First-principles data

rhombohedral lanthanum yttriate (space group R3) by HSE06 (remark: doubtful: a label or description may not fit the structure that was computed) -> energy measured from that of the R3̄ ordering with an unlike-pair fraction of 61% 2.906 meV atom⁻¹